First-principles data

Within GGA-PBEsol, SrAu3Sn in P4/nmm is found to have an E_form of -0.48 eV/atom. Sb2O3 (antimony trioxide) in P2_1/m (at 4 GPa) was studied in rev-vdW-DF2, where its CBM effective mass equals 0.62 m_e.